Calculated properties

Crystal  Symmetry  Theory  Remark  Hole conductivity effective mass (directional harmonic mean) [m0]
LiInS2  Pmn21  r²SCAN+D3(BJ)-ATM  doubtful  1.197